Computed values

Crystal; Space group; Case; Functional; Remark; Result; experiment
amorphous form of InGaZnO₄; -; "O atom (bonded to 4 Zn; 3.94 Å from the defect) at interstitial H (charge +1; as a hydroxyl; nearest metals Zn at 2.4 Å, Ga at 2.5 Å, In at 2.8 Å, In at 2.9 Å and Zn at 2.9 Å)"; r²SCAN; "not checked against measurements; a learned potential made the glass; includes a lasting rearrangement of the glass; without the cell's charged background, about 0.2 eV higher per unit of positive charge; with the core hole its sign may differ"; "O 1s binding energy shift in the initial-state approximation, relative to the O mean in the pristine film -0.12 eV; initial-state oxygen 1s core-electron binding energy minus that of the same atom without the defect 0.08 eV"; -
the gas-phase ion-pair formation e⁻ + Ga(NH3) → Ga⁻ + NH3⁺ + e⁻; -; -; PBE0-D3(BJ)//ωB97X-D3(BJ); "not checked against measurements; an atom's spin-orbit lowering may be too small"; thermodynamic threshold (T = 0 K) 10.09 eV; -
atomic F on Zn-precovered Ru(0001) (13.8 Zn/nm²); -; simulation cell of 1.02 nm² in the surface plane; RPBE//rev-vdW-DF2; "the same calculation in rev-vdW-DF2 missed its lab check on clean surfaces; the surface itself rearranges"; "surface binding energy of the adsorbate, Eb (negative if bound) -4.27 eV; change in adsorbate binding energy from the clean surface (positive = weakened, negative = strengthened) -0.53 eV"; -
the reaction SiH3I* → SiH2I* + H* on Si-terminated C49-TiSi2(021) (axes a < c < b); -; -; r2SCAN+rVV10//rev-vdW-DF2; "the same calculation in rev-vdW-DF2 missed its lab check; it probably has a faster way to split; further bonds break past the saddle"; "energy barrier for the surface reaction from the adsorbed initial state 0.00 eV; transition-state energy relative to the gas-phase reactant -0.37 eV"; -
W; Im-3m; neutral W vacancy; r2SCAN+rVV10 on rescaled r2SCAN geometries; not checked against measurements; defect formation enthalpy ΔHf 3.71 eV; W (bcc, Im-3m): vacancy formation energy = 3.95 eV
alpha-quartz silica; #154; Irᵢ, M_tot = 1 μ_B at q = 0, M_tot = 0 μ_B at q = -1; HSE06; such barriers missed their lab check, and real ones can be far lower; "ΔEb for electron capture, q = 0 (classical, from potential energy curves along the configuration coordinate) 0.60 eV; Marcus-theory energy barrier to electron capture, initial charge 0 0.35 eV"; -
gaseous N2; -; name: nitrogen; binary-encounter-Bethe (BEB) theory on Hartree-Fock orbitals with an ωB97M-V threshold; "not checked against measurements; its ionization threshold is unsure"; "total electron-impact ionization cross section at 20 eV 0.360 Å²; total electron-impact ionization cross section at 30 eV 1.29 Å²; total electron-impact ionization cross section at 50 eV 2.22 Å²; total electron-impact ionization cross section at 70 eV 2.56 Å²; total electron-impact ionization cross section at 100 eV 2.66 Å²; total electron-impact ionization cross section at 200 eV 2.31 Å²"; -
Si (silicon); -; V_Si–Te_Si pair, M_tot = 1 μ_B at q = +1, M_tot = 2 μ_B at q = 0; r²SCAN; the spin is unsure; "total mass-weighted distortion ΔQ (+1/0) 3.13 amu^½ Å; peak atomic displacement for the +1/0 charge-state pair 0.23 Å"; -
Ta(OH)₂⁻ + OH channel of dissociative attachment to Ta(OH)₃ in the gas phase; -; -; B2GP-PLYP-D3(BJ)//ωB97X-D3(BJ); "not checked against measurements; spin-contaminated"; thermodynamic threshold (T = 0 K) 4.96 eV; -
isolated neutral Si–Sr diatomic system; -; pair energy minus the sum of the isolated-atom energies, lowest state found; scalar-relativistic Hartree-Fock; not checked against measurements; "energy relative to the separated atoms at R = 1.8 Å 7.339 eV; energy relative to the separated atoms at R = 2 Å 4.196 eV; energy relative to the separated atoms at R = 2.2 Å 1.818 eV; energy relative to the separated atoms at R = 2.4 Å 0.116 eV; energy relative to the separated atoms at R = 2.6 Å -0.804 eV"; -
MeOH adsorbed on fluorinated monoclinic HfO2(001), with 7.6 bridging F per nm²; -; non-dissociative adsorption, θ = 0.95 nm⁻²; r2SCAN+rVV10; "not checked against measurements; one of several forms of this termination; the surface is metastable, as it has a lower form"; adsorption energy, negative when adsorption is favourable -1.54 eV; -
decomposition of adsorbed Ti(CH₂)(CH₃) to adsorbed Ti(CH₃) and adsorbed CH₂ on N/Ti-terminated TiN(100); -; -; harmonic transition-state theory on optB88-vdW//rev-vdW-DF2; the same calculation in rev-vdW-DF2 missed its lab check on barriers; "base-10 logarithm of the forward reaction rate constant in s⁻¹ at 200 °C -9.3; base-10 logarithm of the forward reaction rate constant in s⁻¹ at 300 °C -5.4; base-10 logarithm of the forward reaction rate constant in s⁻¹ at 400 °C -2.7; log10 of the site-normalized backward rate constant in s⁻¹ at unit coverages, 300 °C 11.9"; -
Ir (iridium); #225; substitutional Cd on the Ir site at the (111) intrinsic stacking fault; r²SCAN; not checked against measurements; E_seg at the site nearest the fault plane, negative for binding -0.327 eV; -
aqueous cleavage of the In-O bond of In(OH)2(H2O)-OSn(OH)3 (a cluster model of an oxide of In, Ga, Zn or Sn, such as IGZO or ITO) by oxalic acid; -; 3 additional explicit H₂O, etchant at 1 mol L⁻¹, path starting with binding of the new group at the metal center; ωB97M-V/SMD//B3LYP-D4; "this method missed its lab check; the metal has fewer neighbors than in many solids, so may react far more easily than its film; the metal may hold too few waters; ωB97M-V's barriers on metals are below measured ones; forms with a further bridge, which can be much lower, were left out"; "maximum Gibbs energy rise from the reactants or any minimum to a later transition state at 25 °C 55.5 kJ/mol; log10 of the Eyring rate constant per bond (s⁻¹) at 25 °C and 1 M etchant 3.1"; -
the reaction CH2C(CH)N* + O* → CHC(CH)N* + OH* on Mo(111); -; -; harmonic transition-state theory on RPBE//rev-vdW-DF2; -; "log10 k_fwd (s⁻¹ per site, unit coverages) at 200 °C 0.3; log10 k_fwd (s⁻¹ per site, unit coverages) at 300 °C 2.5; log10 k_fwd (s⁻¹ per site, unit coverages) at 400 °C 4.1; log10 of the site-normalized backward rate constant in s⁻¹ at unit coverages, 300 °C 4.1"; -
hydroxylated monoclinic ZrO2(-111), with 4.5 bridging OH per nm²; -; reaction RuCp2 → Ru(C5H5)* + C5H5* (RuCp2 = bis(cyclopentadienyl)ruthenium), 1.33 nm² cell, gas at 10 Pa; transition-state theory on optB88-vdW//r2SCAN+rVV10; "r2SCAN+rVV10 missed its lab check on sticking probabilities; the saddle may be that of another motion; with estimated vibrations"; log10 k_fwd (k_fwd in s⁻¹, adsorbed reactant) at 250 °C -6.6; -
peroxide O-O dimer (self-trapped holes, defect charge +2) in amorphous Ga-Zn-O (2:1 Ga:Zn); -; on atoms within a few angstroms of one oxygen site at the valence band top, originally bonded to gallium at 1.82 Å and zinc at 1.90 and 1.93 Å; r²SCAN; "a learned potential made the glass; not checked against measurements, and a related check on crystals missed; one site in one model; the holes would rather be in the valence band"; "(+2/0) thermodynamic transition level below the conduction band edge 2.29 eV; (+2/0) thermodynamic transition level above the valence band edge -0.20 eV"; -
isolated neutral Cr–As diatomic system; -; different orbitals for different spins, lowest state found; scalar-relativistic CCSD(T); unlike r2SCAN's; net unpaired electron count at an internuclear distance of 1.3 Å 3; -
TiAl₃ (titanium trialuminide); #139; W_Al, most stable of the symmetry-inequivalent sites; r²SCAN; not checked against measurements; solution energy of W relative to bulk W and bulk Al 1.25 eV; -
HfZrO4; Pc; Al on Hf's site next to N on O's site, an ordered alloy, in its lowest form at each charge; r²SCAN; not checked against measurements; "relaxation volume for q = +3, EF at the VBM 2.7 Å^3; relaxation volume of the defect with charge +3, electron chemical potential at the CBM 8.9 Å^3"; -